Computed values

Crystal & Symmetry & System & Functional & Remark & Result \\
\hline
third intermediate, H$_{3}$PO$_{4}$(aq) cleavage of Si-N in Si(NH$_{2}$)(OH)$_{2}$-NH$_{2}$ (Si₃N₄ cluster) & - & 3 further explicit waters, etchant at 1 mol/L, associative path; at this point: adduct & ωB97M-V/SMD//B3LYP-D4 & - & Wiberg bond order (WBO) of the silicon–nitrogen bond to the leaving group 0.47; IAO net charge q(Si) of the central atom 1.85 e; q$_{IAO}$(leaving N) -0.77 e \\
trigonal Te & P3$_{1}$21, trigonal & $\mathrm{Pd_{i}}$ & DD-RSH-CAM & a lower state may be missing; a further charge may be stable; this method missed its lab check & only thermodynamically stable charge state 0.00 e \\
a-SiO$_{2}$ (4.1 OH/nm²) & - & reaction O-H* + O-Mg(OH)* → (O)2Mg* + H2O (condensation; following O-H* + MgCp2 → O-Mg(C5H5)* + CpH and then O-Mg(C5H5)* + H2O → O-Mg(OH)* + CpH; the grafted Mg is bonded to one O and two OH of the surface), 1.45 nm² cell & rev-vdW-DF2//r2SCAN+rVV10 & not checked against measurements; one patch of a glass that a learned potential made; the starting surface has a lower form & ΔE$_{rxn}$ (to separated products) 0.90 eV; ΔE$_{rxn}$ to the adsorbed products, prior to product desorption -0.10 eV; E$_{des}$ of the gas-phase product 1.00 eV \\
a Ga vacancy near the interface of Al2SiO5 on GaN(0001) & - & 0.8 Å into the GaN from interface 1, the Ga face, (0001), of GaN against Al2SiO5, at a site bonded to 3 N + 1 O & HISS & one site in one model; the defect moves or rebonds away from this site; includes a wider rearrangement of the stack; not converged with the cell's size; a broken-symmetry spin state; the same calculation in HSE06 missed its lab check & U_eff = E(q+1) + E(q−1) − 2E(q) at q = +1 -0.29 eV \\
hexagonal GaN & - & ($\mathrm{Si_{Ga}}$ + $\mathrm{V_{Ga}}$) complex, charge 0, C1 symmetry, local vibrational mode: the highest of 7, mainly a stretch of N-Si & r²SCAN & the ground state's spin is unsure & harmonic vibrational frequency 926 1/cm; ω$_{harm}$ (defect ²⁸Si → ³⁰Si) 919 1/cm; harmonic LVM frequency for ¹⁵N instead of ¹⁴N at one nitrogen located 1.70 Å from the defect silicon 904 1/cm \\
β-Si3N4(0001) with 6.0 NH2 and 6.0 NH per nm² & - & band of the antisymmetric N-H stretch of weakly hydrogen-bonded NH2 bonded to Si (one mode per cell) at the reacting site before the step N-H* + SiCl4 → N-SiCl3* + HCl, 1.5 nm² cell & rev-vdW-DF2 & such values missed their lab check in r2SCAN+rVV10 & harmonic frequency 3492 1/cm \\
3R-MoS$_{2}$ & - & $\mathrm{Rh_{Mo}}$, in the growth that favours it most, with chemical potentials relative to the elements of -1.17 eV for Rh and -2.38 eV for Mo & r2SCAN+rVV10 with HSE06 band edges & not checked against measurements & formation energy in the +3 charge state with the Fermi level at the valence band maximum 3.17 eV; formation energy in the +2 charge state with the Fermi level at the valence band maximum 2.67 eV; formation energy in the +1 charge state with the Fermi level at the valence band maximum 2.51 eV; formation energy in the 0 charge state with the Fermi level at the valence band maximum 2.86 eV; formation energy in the -1 charge state with the Fermi level at the valence band maximum 3.60 eV; formation energy in the -2 charge state with the Fermi level at the valence band maximum 4.96 eV \\
amorphous InGaO_x (In/Ga = 1/1) & - & O atom (bonded to 4 In and 1 Ga; 3.23 Å from the defect) at an O vacancy holding one H (charge -1; as H on metal; the missing O was bonded to 1 In and 2 Ga; nearest metals Ga at 1.6 Å, Ga at 1.6 Å, In at 2.3 Å, In at 3.4 Å and Ga at 3.6 Å) & r²SCAN & such values missed their lab check; a learned potential made the glass; metals trap two of the electrons, and in HSE06 such forms are almost never as stable as charge +1; the sign means little, as η is near 1 & ¹⁷O quadrupole coupling constant (C_Q) 1.96 MHz; asymmetry parameter η of the electric field gradient tensor 0.94 \\
amorphous indium gallium zinc oxide with an atomic ratio of In:Ga:Zn = 3:2:1 & - & Ga atom (bonded to 4 O; 2.60 Å from the defect) at an O vacancy (charge 0; the missing O was bonded to 1 In, 1 Ga and 1 Zn; nearest metals Zn at 2.1 Å, In at 2.3 Å, Ga at 2.5 Å, Ga at 2.6 Å and Zn at 3.2 Å) & LAK on r2SCAN geometries & such values missed their lab check; a learned potential made the glass & ⁷¹Ga C_Q -25.0 MHz \\
wurtzite ZnO & P63mc & Cu on Zn's site next to Li on Zn's site, charge 0, spin 1, about Cs symmetry, nucleus: Zn with 4 O at 1.95 to 2.04 Å, 3.23 Å from the atom with the most spin, mean of 2 alike & r2SCAN on HSE06 geometries & - & ⁶⁷Zn electric quadrupole coupling e²qQ/h 11.1 MHz; integrated spin magnetization in the atom's Voronoi volume 0.008 electrons \\
AlH2(N(CH3)2) adsorbed on Al-terminated D023-ZrAl3(110) & - & - & rev-vdW-DF2 & - & ΔE$_{ZPE}$ upon adsorption 0.03 eV; net QTAIM charge on the adsorbate -1.00 e; Δφ on adsorption at 1.47 nm² per adsorbate -0.13 eV; upper end of the adsorbate's harmonic vibrational spectrum 2993 1/cm \\
Nb$_{4}$N$_{3}$ & I4/mmm, tetragonal & $\mathrm{Fe_{Nb}}$, the lowest of the inequivalent sites, rich limits set by the pure elements or spontaneous vacancies, ignoring other compounds & RPBE on r2SCAN geometries & not checked against measurements & heat of solution of bulk iron at the Nb-rich limit 1.87 eV; heat of solution of bulk iron at the N-rich limit 0.50 eV \\
AlV$_{2}$C & P6$_{3}$/mmc, hexagonal & bound N–vacancy pair, with the vacancy on the C site,, N next to 6 V, including the vacancy's formation, N taken from NH3 with release of H2, removed C referred to the pure element & PBEsol on rescaled r2SCAN geometries & not checked against measurements & solution energy without ZPE correction -0.22 eV; E$_{sol}$ incl. r2SCAN ZPE -0.62 eV \\
a single Al adatom at an A step (with a square microfacet) of Zn(0001) & - & - & transition-state theory on RPBE with r2SCAN+rVV10's prefactor & the same calculation in r2SCAN+rVV10 missed its lab check on barriers; the adatom is metastable, as it's lower once it enters or rearranges the surface; only a scale, as the barrier is under 3 kT & hop frequency per pathway for crossing the descending step at 400 °C 1.8e+11 s⁻¹ \\
β-Ga$_{2}$O$_{3}$ & - & $\mathrm{W_{Ga}}$, charge 0, spin 3/2, on the Ga site with 6 O at a mean 2.00 Å, about Cs symmetry, nucleus: Ga with 4 O at 1.82 to 1.86 Å, 3.4 Å from the atom with the most spin, mean of 2 alike & DD-PBE0 on HSE06 geometries & the isotropic part lacks core polarization & ⁶⁹Ga isotropic hyperfine coupling 25.1 MHz; b(⁶⁹Ga) (axial hf term, A∥ = a + 2b) 0.96 MHz \\
Ru(CH$_{2}$CHCHCH$_{2}$)(CO)$_{3}$(a) → Ru(CH$_{2}$CHCHCH)(CO)$_{3}$(a) + H(a) on the Ru(0001) surface with a preadsorbed oxygen density of 10.1 atoms/nm² & - & 1.59 nm² cell & RPBE//rev-vdW-DF2 & - & transition-state energy relative to the gas-phase reactant 2.59 eV; change in transition-state energy from the clean surface, with both energies relative to the gas 3.87 eV \\
amorphous InGaZnO4 of low density (5.24 g/cm³) & - & O atom (neighbours Ga at 1.83 Å (which has 4 O), Zn at 1.90 Å (3 O), In at 2.08 Å (6 O); 2.93 Å from the defect) at an O vacancy (charge 0; the missing O was bonded to 2 Ga and 2 Zn; nearest metals Ga at 1.5 Å, Ga at 1.6 Å, Zn at 2.5 Å, Zn at 3.3 Å and Zn at 3.6 Å) & r2SCAN with half a core hole & such values missed their lab check; a learned potential made the glass & chemical shift of the O K absorption edge onset vs. the same atom with the defect absent -0.40 eV; O K-edge XAS spectral centroid relative to that of the same atom in the absence of the defect -0.08 eV \\
amorphous indium gallium zinc oxide with an atomic ratio of In:Ga:Zn = 5:1:6 & - & O atom (bonded to 4 Zn; 3.54 Å from the defect) at an O vacancy (charge +2; the missing O was bonded to 1 In and 2 Zn; nearest metals In at 2.2 Å, Zn at 2.7 Å, Zn at 2.8 Å, Zn at 2.8 Å and Zn at 3.0 Å) & r²SCAN & such values missed their lab check; a learned potential made the glass; includes a lasting rearrangement of the glass & ¹⁷O quadrupole coupling constant (C_Q) -1.73 MHz; asymmetry parameter η of the electric field gradient tensor 0.25 \\
bixbyite In2O3 & Ia-3 & Al on In's site next to Mo on In's site, in its lowest form at each charge & HSE & not checked against measurements & hydrostatic strain-induced shift in formation energy for charge state q = +3 at ΔV/V = -1.5%, with E$_{F}$ at the valence band maximum -159 meV; hydrostatic strain-induced shift in formation energy for charge state q = +3 at ΔV/V = +1.5%, with E$_{F}$ at the valence band maximum 138 meV; strain-induced change in formation energy of the defect in charge state +3 with the Fermi level at the valence band maximum, most favourable orientation, (001) biaxial strain of -2% -161 meV; strain-induced change in formation energy of the defect in charge state +3 with the Fermi level at the valence band maximum, most favourable orientation, (001) biaxial strain of +2% 211 meV; change in defect formation energy at -1% strain under uniaxial stress along [110] for charge state +3, most favorable orientation, Fermi level at the VBM -60 meV; change in defect formation energy at +1% strain under uniaxial stress along [110] for charge state +3, most favorable orientation, Fermi level at the VBM 12 meV \\
alpha-quartz GeO$_{2}$ & - & ($\mathrm{H_{i}}$ + $\mathrm{H_{i}}$) complex, charge +1, spin 1/2, about C1 symmetry, nucleus: O with 1 H at 0.98 Å and 2 Ge at 1.80 to 2.19 Å, 2.19 Å from the atom with the most spin & DD-PBE0 on HSE06 geometries & this charge is never the stable one & ¹⁷O A$_{iso}$ -224 MHz; anisotropic ¹⁷O hyperfine coupling constant b (A∥ = a + 2b) -16.9 MHz; ¹⁷O NQCC 7.32 MHz; integrated spin magnetization in the atom's Voronoi volume 0.123 electrons \\
a-HfO$_{2}$ (6.7 OH/nm²) & - & F atom (bonded to Hf of the surface) of reacted ClF3 (split into ClF (with no bond to the surface) and 2 × F (on Hf)), coverage 0.84 per nm² & HSE06 ΔSCF on r2SCAN+rVV10 geometries & not checked against measurements; one small patch, and a learned potential made the glass; other products may be lower & F 1s core-level shift vs. the mean of the 3 F atoms bonded to Cl in gas-phase ClF$_{3}$ -5.03 eV \\
TiC & Fm-3m & interstitial I, I takes a site of C and pushes that atom out, under 1 bar each of HI and H2, if no compound forms & r²SCAN & not checked against measurements; the small cell strains the interstitial, raising its energy & log₁₀ solubility of I (I/host atomic ratio) at 100 °C -138.3; log₁₀ solubility of I (I/host atomic ratio) at 400 °C -78.8; log₁₀ solubility of I (I/host atomic ratio) at 800 °C -51.2 \\
hexagonal La$_{2}$O$_{3}$ & P$\bar{3}$m1, trigonal & ($\mathrm{Sr_{La}}$ + $\mathrm{V_{O}}$) complex, charge -1, on the O site with 6 La at 2.73 Å & r²SCAN & leaves out electrons in basins with no nucleus & q$_{Bader}$(O) for one atom 3.8 Å from the defect center -1.38 e; q$_{Bader}$(La) for one atom 4.2 Å from the defect center 1.92 e; mean Bader charge on 2 O atoms at 4.2 Å from the defect centre -1.38 e \\
trigonal NbLiO$_{3}$ & - & $\mathrm{Ru_{i}}$, with the pure elements as reservoirs & HSE & a lower state may be missing; the guest may have taken a host atom's site; a hybrid suits this metal reservoir poorly; not checked against measurements & formation energy for E$_{F}$ in the middle of the band gap 0.01 eV \\